{"compound": "Ag(111) [Fm-3m] on Ba3V2O8(0001) [R-3m]", "method": "r²SCAN+rVV10 with HSE06 band edges", "remark": "this method failed a lab check: a barrier's change between two metals on one substrate", "electron barrier [eV]": 2.50, "hole barrier [eV]": 2.84}